DFT results

r²SCAN+rVV10 gives the reaction O-H* + Zr(OtBu)4 → O-Zr(OtBu)3* + tBuOH (first ligand exchange) on hydroxylated m-ZrO2(-111) with 4.5 bridging OH per nm² (in-plane supercell area of 1.33 nm²) a vibrational zero-point contribution to the energy barrier from the adsorbed state of -0.07 eV, a zero-point energy of the transition state relative to that of the isolated reactants of -0.10 eV and a change in zero-point energy from isolated reactants to isolated products of 0.00 eV.

r²SCAN+rVV10 gives the ligand transfer F* + SiCl2(CH3)2 → Cl* + SiFCl(CH3)2, which hands Cl to the added Ga atom (originally bonded to 6 F) on GaF3(01-12) with an extra GaF3 formula unit (surface area of 2.01 nm² per cell) a difference in zero-point energy between the transition state and the adsorbed state (TS minus adsorbed) of -0.02 eV, a zero-point correction to the apparent activation barrier, measured from the separated reactants of -0.01 eV and a ZPE correction to the adsorption energy before reaction of 0.01 eV.

r²SCAN+rVV10 gives the etch step (*Ge)2(*GeH)Ge(NH2) + HF(g) → (*Ge)2GeF(NH2) + *GeH2 (HF breaking the Ge-Ge dimer bond) on Ge(100)-2×1 with the dangling bond of every dimer atom saturated by one H (simulation cell of 1.28 nm²) a zero-point energy term ΔZPE in the reaction barrier from the adsorbed state of -0.08 eV, a ZPE(TS) − ZPE(separated reactants) of 0.01 eV, a zero-point energy correction to the adsorption energy prior to reaction of 0.09 eV and a ΔE_ZPE for forming the product from the separated reactants of 0.01 eV.

r²SCAN+rVV10 gives the reaction NH3 → NH2* + H* (dissociative adsorption) on clean α-quartz SiO2(0001) with its dangling bonds closed by Si-O-Si linkages (in-plane supercell area of 1.44 nm²) (remark: the saddle may be that of another motion) a vibrational zero-point contribution to the energy barrier from the adsorbed state of -0.06 eV and a zero-point energy of the transition state relative to that of the isolated reactants of 0.06 eV.

r²SCAN+rVV10 predicts that the reaction N-H* + SiH2Cl2 → N-SiH2Cl* + HCl (first ligand exchange) on NH2/H-terminated Si(100)-(2×1), one of each per dimer, with all NH2 groups on the same side of the dimer row (A = 1.18 nm² per surface cell) (remark: the saddle covers only part of the step) has a ZPE shift of the forward reaction barrier, from the adsorbed state of -0.12 eV.

r²SCAN+rVV10 gives the ligand transfer O* + Hacnac → O-H* + acnac* (acnac = 4-iminopent-2-en-2-olate), which hands acnac to a top Sn atom (originally bonded to 5 O) on bare rutile-phase SnO2(110) slab (surface area of 1.29 nm² per cell) (remark: sensitive to the slab's thickness) a difference in zero-point energy between the transition state and the adsorbed state (TS minus adsorbed) of -0.12 eV, a zero-point correction to the apparent activation barrier, measured from the separated reactants of -0.08 eV, a ZPE correction to the adsorption energy before reaction of 0.04 eV and a reaction ZPE change, ΔZPE_rxn (product minus separated reactants) of 0.02 eV.

r²SCAN+rVV10 predicts that the reaction AlCl3 → AlCl2* + Cl* (dissociative adsorption) on bare Co(0001) (0.84 nm² cell) (remark: the saddle covers only a later part of the step; the saddle may be that of another motion) has a ΔZPE‡ from the initial state of the path of -0.01 eV and a ΔZPE of the transition state relative to the separated reactants of 0.00 eV.

r²SCAN+rVV10 gives the reaction SiH4(g) → SiH3* + H* (dissociative adsorption; SiH3 goes to the As atom and H to the In atom) at a threefold atom at the trench's edge and the dimer atom that it bears (bare In and bare As) on clean β2(2×4) reconstruction of InAs(001) (A = 2.96 nm² per surface cell) a ZPE shift of the forward reaction barrier, from the adsorbed state of -0.04 eV, a ΔZPE of the transition state relative to the separated reactants of -0.01 eV, a ZPE correction to the adsorption energy of the unreacted adsorbed state of 0.03 eV and a difference in zero-point energy between the product and the separated reactants (product minus reactants) of 0.00 eV.

r²SCAN+rVV10 gives the etch step *Ti + *OH + HCl(g) → *Ti-Cl + H2O(g) (HCl turning OH into H2O; once the site has reacted with 1 HCl) on clean (001) surface of anatase TiO2 (surface area of 1.28 nm² per cell) (remark: the path doesn't form the gaseous product; the saddle covers only a later part of the step; the surface is metastable, as it has a lower form) a difference in zero-point energy between the transition state and the adsorbed state (TS minus adsorbed) of 0.04 eV and a zero-point correction to the apparent activation barrier, measured from the separated reactants of 0.06 eV.

r²SCAN+rVV10 predicts that the reaction NH3 → NH2* + H* (dissociative adsorption) on bare Ti(0001) (1.19 nm² cell) (remark: r2SCAN+rVV10's magnetism here may be an artefact) has a ZPE shift of the forward reaction barrier, from the adsorbed state of -0.17 eV, a ΔZPE of the transition state relative to the separated reactants of -0.08 eV, a ZPE correction to the adsorption energy of the unreacted adsorbed state of 0.09 eV and a difference in zero-point energy between the product and the separated reactants (product minus reactants) of -0.09 eV.

r²SCAN+rVV10 predicts that the reaction O-H* + SiH2(NEt2)2 → O-SiH2(NEt2)* + HNEt2 (first ligand exchange) on hydroxylated monoclinic HfO2(-111), with 2.3 terminal OH, 2.3 bridging OH and 2.3 H2O per nm² (1.31 nm² cell) (remark: other bonds change too) has a ZPE shift of the forward reaction barrier, from the adsorbed state of -0.08 eV, a ΔZPE of the transition state relative to the separated reactants of -0.06 eV and a zero-point vibrational energy (ZPVE) correction to the reaction energy between separated reactants and separated products of 0.01 eV.

r²SCAN+rVV10 predicts that the etch step (*Ge)(*Si)(*SiH)GeH + H2O(g) → (*Si)(*SiH)GeH(OH) + *GeH (H2O breaking the Ge-Ge back bond) on Si0.5Ge0.5(100)-(2×1):H (one H per dimer atom) (reactive Ge (initial bond lengths to H, Si, Si, Ge of 1.54, 2.40, 2.46, 2.44 Å), scission of the 2.44 Å bond, 1.22 nm² supercell) (remark: one random arrangement of the alloy) has a zero-point energy term ΔZPE in the reaction barrier from the adsorbed state of -0.11 eV, a ZPE(TS) − ZPE(separated reactants) of -0.05 eV, a zero-point energy correction to the adsorption energy prior to reaction of 0.05 eV and a ΔE_ZPE for forming the product from the separated reactants of -0.01 eV.

r²SCAN+rVV10 predicts that the etch step (*N)2(*NH)Si(OH) + H2O(g) → (*N)(*NH)Si(OH)2 + *NH (H2O breaking the Si-N back bond (to *N), with a neighbouring group of the surface as the proton's relay) on β-Si3N4(0001) surface with 6.0 OH groups and 6.0 NH groups per nm² (simulation cell of 1.50 nm²) (remark: the saddle may be that of another motion; the surface is metastable, as it has a lower form) has a zero-point energy term ΔZPE in the reaction barrier from the adsorbed state of 0.01 eV and a ZPE(TS) − ZPE(separated reactants) of 0.11 eV.